When a Zn atom (bonded to 3 O; to 4 O without the defect; 2.60 Å from the defect) at an O vacancy (charge +2; the missing O was bonded to 2 Ga and 1 Zn; nearest metals Ga at 2.1 Å, Zn at 2.6 Å, Zn at 3.0 Å, Ga at 3.3 Å and Zn at 3.4 Å) in Ga-Zn-O in the amorphous phase (Ga:Zn at. ratio 1:5) is calculated with HSE06 on r2SCAN geometries (remark: such values missed their lab check; a learned potential made the glass), the quadrupole coupling C_Q of ⁶⁷Zn is 50.4 MHz.
We ran r²SCAN on a Zn atom (bonded to 3 O; to 4 O without the defect; 2.22 Å from the defect) at interstitial H (charge -1; as a hydroxyl; nearest metals Zn at 2.2 Å, Zn at 2.4 Å, Zn at 2.5 Å, Zn at 2.5 Å and Zn at 2.6 Å) in In-Zn-O in the amorphous phase (In:Zn at. ratio 1:2) (remark: such values missed their lab check; a learned potential made the glass; it may ionize in a larger cell; metals trap two of the electrons, and in HSE06 such forms are almost never as stable as charge +1; includes a lasting rearrangement of the glass) and found that its quadrupole coupling C_Q of ⁶⁷Zn is 46.3 MHz and its field-gradient asymmetry η is 0.41.
When a Zn atom (bonded to 4 O; 2.61 Å from the defect) at an O vacancy holding two H (charge 0; as two H on metals; the missing O was bonded to 2 In and 2 Zn; nearest metals Zn at 2.1 Å, Zn at 2.1 Å, In at 2.2 Å, In at 2.8 Å and Zn at 3.2 Å) in In-Zn-O in the amorphous phase (In:Zn at. ratio 1:5) is calculated with HSE06 on r2SCAN geometries (remark: such values missed their lab check; a learned potential made the glass), the quadrupole coupling C_Q of ⁶⁷Zn is 26.6 MHz.
We ran LAK on r2SCAN geometries on a Zn atom (bonded to 4 O; to 5 O without the defect; 3.08 Å from the defect) at an O vacancy holding one H (charge -1; as H on metal; the missing O was bonded to 1 Ga and 3 Zn; nearest metals Zn at 1.7 Å, Ga at 1.8 Å, Zn at 2.1 Å, Zn at 2.1 Å and Ga at 3.4 Å) in amorphous In-Ga-Zn oxide (In:Ga:Zn = 1:3:6) (remark: such values missed their lab check; a learned potential made the glass; it may ionize in a larger cell; metals trap two of the electrons, and in HSE06 such forms are almost never as stable as charge +1) and found that its quadrupole coupling C_Q of ⁶⁷Zn is 22.5 MHz.
We ran LAK on r2SCAN geometries on a Zn atom (bonded to 4 O at 1.98 to 2.09 Å) in amorphous phase of In-Ga-Zn-O with 2:1:3 cation stoichiometry (sample 7, generated by quenching, no defect introduced) (remark: such values missed their lab check; a learned potential made the glass) and found that its quadrupole coupling C_Q of ⁶⁷Zn is -18.0 MHz.
We ran LAK on r2SCAN geometries on a Zn atom (bonded to 4 O; 3.05 Å from the defect) at interstitial H (charge -1; as a hydroxyl; nearest metals Zn at 2.4 Å, Zn at 2.4 Å, Zn at 2.7 Å, Zn at 2.8 Å and Zn at 2.9 Å) in In-Zn-O in the amorphous phase (In:Zn at. ratio 1:3) (remark: such values missed their lab check; a learned potential made the glass; it may ionize in a larger cell; metals trap two of the electrons, and in HSE06 such forms are almost never as stable as charge +1; includes a lasting rearrangement of the glass) and found that its quadrupole coupling C_Q of ⁶⁷Zn is -16.1 MHz.
We ran HSE06 on r2SCAN geometries on a Zn atom (bonded to 3 O and 1 H; to 4 O without the defect; 1.90 Å from the defect) at an O vacancy holding one H (charge -1; as H on metal; the missing O was bonded to 1 Ga and 3 Zn; nearest metals Zn at 1.8 Å, Zn at 1.9 Å, Ga at 2.3 Å, Zn at 2.4 Å and Zn at 3.3 Å) in Ga-Zn-O in the amorphous phase (Ga:Zn at. ratio 1:2) (remark: such values missed their lab check; a learned potential made the glass; metals trap two of the electrons, and in HSE06 such forms are almost never as stable as charge +1; includes a lasting rearrangement of the glass) and found that its quadrupole coupling C_Q of ⁶⁷Zn is 32.3 MHz.
We ran HSE06 on r2SCAN geometries on a Zn atom (bonded to 4 O and 1 H; to 4 O without the defect; 1.99 Å from the defect) at interstitial H (charge -1; as H on metal; nearest metals Zn at 1.6 Å, Zn at 2.0 Å, Zn at 3.2 Å, Ga at 3.2 Å and Zn at 3.5 Å) in amorphous Ga-Zn oxide (Ga:Zn = 1:1) (remark: such values missed their lab check; a learned potential made the glass; usually not the lowest form at this charge) and found that its quadrupole coupling C_Q of ⁶⁷Zn is 25.7 MHz.
We ran r²SCAN on a Zn atom (bonded to 3 O; to 4 O without the defect; 2.53 Å from the defect) at interstitial H (charge -1; as a hydroxyl; nearest metals Zn at 2.5 Å, In at 2.6 Å, In at 2.8 Å, Zn at 2.8 Å and In at 3.5 Å) in In-Zn-O in the amorphous phase (In:Zn at. ratio 1:1) (remark: such values missed their lab check; a learned potential made the glass; it may ionize in a larger cell; metals trap two of the electrons, and in HSE06 such forms are almost never as stable as charge +1; includes a lasting rearrangement of the glass) and found that its quadrupole coupling C_Q of ⁶⁷Zn is 48.9 MHz and its field-gradient asymmetry η is 0.37.